When the (100) surface of RbK2NbO4 (I-42m) (14.8 Å film) is calculated with HSE06, the calculated lowest direct bandgap is 4.235 eV.